LaRh4In6 (I-42m), (100) surface, 10.3 Å film
functional: r2SCAN+SOC
remark: doubtful: it includes the strain energy of another functional's geometry
surface energy σ: 1.40 J/m2

Mg2WMoO6 (R3), Cl substituting for O (site 2 of 2), 1 in 24
functional: HSE
DOS within ~0.4 eV of E_F: 0.007 states/eV per atom
cell spin magnetic moment: 7 μB
largest atomic spin magnetic moment: 1.868 μB

AlZn4Sc5 (P4/mmm, no. 123)
functional: GGA-PBEsol
compression modulus: 83 GPa

AuScBaS3 (Cmcm, no. 63), (110) slab, 3.8 Å film
functional: GGA-PBEsol
calculated direct band gap: 1.514 eV

β-magnesium silicide, zirconium-for-magnesium substitution, 6.25% Zr
functional: WC
remark: doubtful: the moment doesn't fit the electron count, so bands are partly filled on this k-mesh
cell spin magnetic moment: 1.482 μB
largest atomic spin magnetic moment: 0.366 μB

TiNiSi-type CoMnGe, (010) slab, 7.4 Å film
functional: r2SCAN+rVV10
net spin moment: 1.58 Bohr magnetons per atom

Zr3Hf2N4 (P-3m1, no. 164), (10-10) slab, 11.1 Å film
functional: r2SCAN+SOC
calculated VBM–CBM gap: 0.00 eV

Ni4Fe3Mn3 (P4/mmm, no. 123), (110) slab, 3.5 Å film
functional: PET-OMat-S (machine-learned potential)
surface energy σ: 2.22 J/m2

CoIrV2Ge2 (Pm, no. 6), niobium-for-vanadium substitution (site 2 of 8), 1 in 16
functional: GGA-PBEsol
energy of substitution: -0.18 eV

Nb3TaHf4N8 (Pm, no. 6)
functional: SG4
DOS within ~0.4 eV of E_F: 0.272 states/eV per atom

D1a Ni4W, (101) slab, 11.9 Å film
functional: GGA-PBEsol
surface energy σ: 3.20 J/m2

Sn2SrTe3 (P-3m1, no. 164), (11-20) slab, 11.3 Å film
functional: GGA-PBEsol
VBM depth below vacuum: 3.99 eV